- thermal ALD process for NbSi₂ with NbF₅ as the first precursor and SiH₂Cl₂ as the second reactant on Si-terminated NbSi₂(10-12), doses: 10 Pa for 2 s then 100 Pa for 10 s, with 5 s purges: a mean-field microkinetic model on RPBE//rev-vdW-DF2 (worse than guessing on published processes) (remark: this model missed its lab check; some by-products' volatility is assumed; saturation is unsure, as dense layers rebuild the surface; no growth of NbSi2; that may be false, as this functional puts deposition too far uphill) net Nb loading per cycle at T = 100 °C 0.00 atoms/nm², net Si loading per cycle at T = 100 °C 0.00 atoms/nm², net Nb loading per cycle at T = 200 °C -0.0054 atoms/nm², net Si loading per cycle at T = 200 °C -0.011 atoms/nm², net Nb loading per cycle at T = 300 °C 0.00 atoms/nm², net Si loading per cycle at T = 300 °C 0.00 atoms/nm²